Simulation summary

When the (010) surface plane of Y2Rh2Zn in C2/c (5.3 Å film) is calculated with WC, the work function is 2.58 eV.
When Zn substituting for Ga in alpha-Ga2O3 in R-3c (1 in 16) is calculated with HSE03, the computed widest gap near the Fermi level is 3.747 eV, the computed gap between filled and empty levels is 0.000 eV, the net spin moment of the cell is 1 μB and the largest spin moment on one atom is 0.109 μB. As measured, undoped Ga2O3 (α, corundum, R-3c) has a band gap of 5.1 eV.
We ran HSE on the (001) surface plane of CoNi4 in I4/m (5.2 Å film) and found that its computed band gap is 0.00 eV.
We ran r²SCAN+SOC on Ti5In2Bi in I4/mmm and found that its density of states within about 0.4 eV of the Fermi level is 0.878 states/eV per atom.